Calculated properties

Task: estimate the r²SCAN result for Sr2Pt2Zn (space group Immm).
Answer: bulk modulus B 72 GPa

Q: What does r²SCAN give for Cu1 N7 P4 (space group Pmn21, orthorhombic)?
A: The energy above hull (E_hull) is 22 meV/atom, the cohesive energy per atom is 4.60 eV/atom and the calculated density is 3.40 g/cm3.